DFT results

rev-vdW-DF2 gives SiH3SiH2 adsorbed on the Si-terminated Mo3Si(110) surface pre-covered by 17.0 O nm⁻² (in-plane cell area 1.35 nm²) (remark: the surface itself rearranges; the layer rearranges into a lower form than its reference; the layer has a lower arrangement that the search missed; the search may have missed a lower arrangement of the layer; may include a further rebuilding of the surface) a minimum Si(ads)-Si(surf) bond distance of 2.33 Å, a longest Si-H bond length in the adsorbate of 1.50 Å and an adsorbate Si–Si bond length of 2.35 Å.